Simulation summary

Task: estimate the HSE06 ΔSCF on r2SCAN+rVV10 geometries result for a surface Zn atom (bonded to 4 O; 2.6 Å below the adsorbate-free surface's top heavy atom) beside reacted Zr(NEtMe)4 (turned into C12H33N4Zr (with H from the slab, on Ga and O)) on amorphous InGaZnO4 surface at a coverage of 6.9 OH per nm² (surface concentration Γ = 0.43 nm⁻²) (remark: its lab check passed, but had no case like this; one small patch, and a learned potential made the glass; the surface is metastable, as it has a lower form; other products may be lower).
Answer: Zn 2p3/2 binding energy shift relative to the substrate peak 0.27 eV